LiSiBO4 in P3121
functional: r²SCAN
high-frequency dielectric constant ε∞ (r2SCAN): 2.54

Cs3P7 in No. 161
functional: r²SCAN
high-frequency dielectric constant ε∞ (r2SCAN): 4.04

SiClF3 in No. 160
functional: r²SCAN
high-frequency dielectric constant ε∞ (r2SCAN): 1.77

Na2MgH4 in No. 139
functional: r²SCAN
high-frequency dielectric constant ε∞ (r2SCAN): 3.09

ZB InP
functional: r²SCAN
high-frequency dielectric constant ε∞ (r2SCAN): 9.73
lab value: electronic permittivity 9.61 (zincblende, from oscillator fit, infrared reflectance)

Cs2NaGaP2 in Ibam
functional: r²SCAN
high-frequency dielectric constant ε∞ (r2SCAN): 6.12

LiLaS2 in No. 166
functional: r²SCAN
high-frequency dielectric constant ε∞ (r2SCAN): 5.40

Sr3P4O13 in No. 1
functional: r²SCAN
high-frequency dielectric constant ε∞ (r2SCAN): 2.55